Simulation summary

crystal  symmetry  system  method  remark  result
monoclinic Cd3HgZn4S8  Pm  neutral antisite Hg on the Zn sublattice (site 3 of 4), 32-site supercell, all Δμ = 0 relative to the elemental phases  MS0  doubtful: it includes the strain energy of another functional's geometry  formation enthalpy 1.25 eV
triclinic MoReSn2S8  P1  Sb substitutional on Sn (site 1 of 2), 1 out of 6  HSE06 hybrid DFT  -  density of electronic states g(E) within roughly 0.4 eV on either side of the Fermi level 0.196 states/eV per atom
rhombohedral KLuO2  R-3m  neutral antisite Lu on the K sublattice, simulation box of 28 atoms  HSE06 hybrid DFT  -  calculated largest eigenvalue gap in the neighborhood of the Fermi level 3.772 eV; calculated HOMO-LUMO energy gap ΔE_HL 0.248 eV; total magnetization of the cell 1.998 μ_B; largest on-site spin moment 0.738 μ_B
ZrCo5  F-43m  Au substituting for Co (16-fold site), 1 in 20  r2SCAN meta-GGA  -  density of electronic states g(E) within roughly 0.4 eV on either side of the Fermi level 1.015 states/eV per atom; degree of spin polarisation around E_F -60.96 %; total magnetization of the cell 28.58 μ_B; largest on-site spin moment 1.902 μ_B
trigonal Hf5ZrC4N2  P3m1  S substitutional on C (site 1 of 4), 1 out of 16  PET-OMAD-S (machine-learned potential)  -  substitution energy E_sub 0.71 eV
rhombohedral HfTa2WC4  R3m  Zr substitutional on Ta (site 3 of 4), 25% Zr-doped  HSE06 hybrid DFT  -  density of electronic states g(E) within roughly 0.4 eV on either side of the Fermi level 0.232 states/eV per atom
(100) tetragonal ordered GaP0.8Sb0.2 surface  I-4  film thickness 8.8 Å  r2SCAN meta-GGA  -  surface energy per unit area 1.09 J/m^2
Sc2PdCuAl4  Amm2  Ti substituting for Sc (next to 10 Al and 3 Cu), 1 in 8  r2SCAN meta-GGA  -  density of electronic states g(E) within roughly 0.4 eV on either side of the Fermi level 0.363 states/eV per atom
hexagonal La3CuSnSe7  P6_3  Br substitutional on Se (site 1 of 3), 1 out of 14  GGA-PBEsol  doubtful: it relaxed to a cell whose proportions differ from the given one's by over 8%  total magnetization of the cell 0.496 μ_B; largest on-site spin moment 0.095 μ_B
orthorhombic Ba2Pt4Ga3Sb  C222  Ag substitutional on Pt (site 1 of 3), 1 out of 12  rMGGAC  -  density of electronic states g(E) within roughly 0.4 eV on either side of the Fermi level 0.379 states/eV per atom
La4AlGa3O12  P-1  -  HSE06 hybrid DFT  -  calculated VBM–CBM gap 5.78 eV
hexagonal Zr3CoAl3Sn2  P-62m  -  r2SCAN meta-GGA  -  formation energy per atom -0.52 eV per atom